Calculated properties

Ni(OH)3·H2O in Pc by DFT (r2SCAN) -> net magnetic moment μ 0.10 μB/atom
Zn2Y2Ge2Te in R-3m by DFT (PBE) -> net magnetic moment μ 0.00 μB/atom
YCr3(BO3)4 in R32 by DFT (PBE) -> net magnetic moment μ 0.15 μB/atom
Fe2Cs2O3Se in R-3c by DFT (r2SCAN) -> net magnetic moment μ 0.00 μB/atom
Ti2Ta4Ni3 in I4/mcm by DFT (r2SCAN) -> net magnetic moment μ 0.00 μB/atom
CsRbO in P2/m by r²SCAN+rVV10 -> net magnetic moment μ 0.00 μB/atom
NH4Se2Br3 in C2 by r²SCAN+D4 -> net magnetic moment μ 0.00 μB/atom
Ba2CrWO6 in I4/mmm by r²SCAN+U+rVV10 -> net magnetic moment μ 0.00 μB/atom
In2AgKTe4 in I-4 by r²SCAN+rVV10 -> net magnetic moment μ 0.00 μB/atom
SrCa2Br6 in C2/m by DFT (PBE) -> net magnetic moment μ 0.00 μB/atom
Ag2MgLa in Fm-3m by DFT (PBE) -> net magnetic moment μ 0.00 μB/atom
Zn2YbSb2 in P-3m1 by r²SCAN+rVV10 -> net magnetic moment μ 0.00 μB/atom
BiAgS2 in R-3m by hybrid DFT (HSE06) -> net magnetic moment μ 0.00 μB/atom
AgMg6Gd in Fm-3m by DFT (r2SCAN) -> net magnetic moment μ 1.24 μB/atom
BeCoB in P4/nmm by DFT (PBE) -> net magnetic moment μ 0.00 μB/atom
Be5Ni3Mn4 in P-6m2 by DFT (r2SCAN) -> net magnetic moment μ 0.00 μB/atom
Lu4CO2Se2 in R-3m by rev-vdW-DF2 -> net magnetic moment μ 0.00 μB/atom
AlGaLa2O6 in R-3 by hybrid DFT (HSE06) -> net magnetic moment μ 0.00 μB/atom
W10C9 in R-3m by DFT (r2SCAN) -> net magnetic moment μ 0.00 μB/atom
Zr2CaKF11 in P-1 by DFT (r2SCAN) -> net magnetic moment μ 0.00 μB/atom
NaMo2O6 in Cmcm by DFT (r2SCAN) -> net magnetic moment μ 0.00 μB/atom
SrB6O4N4 in C2 by DFT (r2SCAN) -> net magnetic moment μ 0.00 μB/atom
Bi2Ni3S2 in Pmm2 by r²SCAN+rVV10 -> net magnetic moment μ 0.00 μB/atom
Pt4K2Ge2F in R-3m by DFT (r2SCAN) -> net magnetic moment μ 0.00 μB/atom
CdBiS2Cl in Pnma by DFT (r2SCAN) -> net magnetic moment μ 0.00 μB/atom
Pd3TmH in P63/mmc by DFT (r2SCAN) (remark: 4f moments left out) -> net magnetic moment μ 0.00 μB/atom
MgMnNiGa in F-43m by DFT (r2SCAN) -> net magnetic moment μ 1.01 μB/atom
SnHgBa in P63/mmc by r²SCAN+rVV10 -> net magnetic moment μ 0.00 μB/atom
Al2BaTe4 in Cccm by r²SCAN+rVV10 -> net magnetic moment μ 0.00 μB/atom
YAsSe in P4/nmm by DFT (r2SCAN) -> net magnetic moment μ 0.00 μB/atom
GaTlNa2S4 in I-4 by DFT (r2SCAN) -> net magnetic moment μ 0.00 μB/atom
Ta4ZrC5 in I4/m by DFT (PBE) -> net magnetic moment μ 0.00 μB/atom